HSE run on 4H-silicon carbide, B-As pair (B_C–As_Si), 4H polytype, charge +1, spin 1/2, on the quasi-cubic site of C and the quasi-cubic site of Si, about C1 symmetry, nucleus: C with 4 Si at 1.89 to 1.91 Å, 3.07 Å from the atom with the most spin, mean of 2 alike (remark: probably depends on the cell's size) finished: principal ¹³C hyperfine value (smallest in size) = 2.68 MHz, principal ¹³C hyperfine value (middle in size) = 2.81 MHz, principal ¹³C hyperfine value (largest in size) = 36.4 MHz, core-polarization part of the isotropic ¹³C hyperfine coupling = -12.7 MHz
HSE run on diamond (carbon), Sn-Be pair (Sn_C–Be_C), charge +1, spin 1/2, about Cs symmetry, nucleus: C with 4 C at 1.53 to 1.55 Å, 2.36 Å from the atom with the most spin, mean of 2 alike finished: principal ¹³C hyperfine value (smallest in size) = 6.17 MHz, principal ¹³C hyperfine value (middle in size) = 6.35 MHz, principal ¹³C hyperfine value (largest in size) = 14.5 MHz, core-polarization part of the isotropic ¹³C hyperfine coupling = -2.80 MHz